Crystal & System & Theory & Quadrupole coupling eQVzz/h of ⁶⁷Zn [MHz] & Net spin on the atom (in its Voronoi cell) [electrons] \\
\hline
zinc oxide & vacant Zn site, charge +1, spin 3/2, about C3v symmetry, nucleus: Zn with 4 O at 1.94 to 2.01 Å, 2.01 Å from the atom with the most spin, mean of 3 alike & PBEsol on HSE06 geometries & 10.2 & 0.023 \\